LiNbO3-type MgSnO3 / HSE06 hybrid DFT / magnetization M 0.00 μ_B/atom
GdNi2Ga (space group Pnma) / r2SCAN meta-GGA (remark: the magnetic order is undecided) / magnetization M 1.80 μ_B/atom
RbFeIO6 (space group P312) / r2SCAN+U (remark: the magnetic order is undecided) / magnetization M 0.44 μ_B/atom
La3Ge2Si2 (space group Immm) / r2SCAN meta-GGA / magnetization M 0.00 μ_B/atom
CuZn2InSe4 (space group Cm) / r2SCAN meta-GGA / magnetization M 0.00 μ_B/atom
In7Te (space group Cmmm) / vdW-DF-cx / magnetization M 0.00 μ_B/atom
Ta2SeS2 (space group P2_1/m) / r2SCAN meta-GGA / magnetization M 0.00 μ_B/atom
GdZnGe (space group P6_3/mmc) / r2SCAN meta-GGA / magnetization M 0.00 μ_B/atom
Ti4GeN3 (space group P63/mmc) / r2SCAN meta-GGA / magnetization M 0.00 μ_B/atom
Ti3CO2 (space group Fddd) / r2SCAN meta-GGA / magnetization M 0.00 μ_B/atom
kurnakovite (MgB3O3(OH)5·5H2O) / r2SCAN+rVV10 / magnetization M 0.00 μ_B/atom
CuMg3O4 (space group I4/mmm) / r2SCAN meta-GGA (remark: the magnetic order is undecided) / magnetization M 0.12 μ_B/atom
BaAl3Si (space group I4mm) / r2SCAN meta-GGA / magnetization M 0.00 μ_B/atom
MnGaAl3 (space group R-3m) / r2SCAN meta-GGA / magnetization M 0.00 μ_B/atom
HfPS (space group C2/m) / HSE06 hybrid DFT / magnetization M 0.00 μ_B/atom
Ba2Sc2O5 (space group Pbam) / r2SCAN meta-GGA / magnetization M 0.00 μ_B/atom